Computed values

Calculations on tetragonal Au1 Cu1 Ge1 Mn1 Se4 (I4̄, no. 82) with DFT-PBEsol (remark: doubtful: the cell and its end members may not have kept one structure) yield a Cu₂MnGeSe₄–Au₂MnGeSe₄ mixing energy (I4̄2m endmembers as reference) of -0.951 meV per atom.